Ti2B2O (R-3m)
functional: r2SCAN meta-GGA
net moment: 0.00 μB per atom

alpha-CuGaO2
functional: r²SCAN+rVV10
net moment: 0.00 μB per atom